3C-SiC, chromium replacing silicon (CrSi), neutral charge state, spin magnetic moment 2 μB by r²SCAN -> interatomic separation r(Cr-C) for the 4 C atoms closest to Cr 1.95 angstrom, longitudinal force constant ΦL(Cr–C) for the 4 C atoms nearest to Cr 10.2 eV/Å²